We ran r2SCAN+U on LaNiO3 (Pm-3m) and found that its real permittivity ε′ at 633 nm is 1.6 and its imaginary permittivity ε″ at 633 nm is 2.5.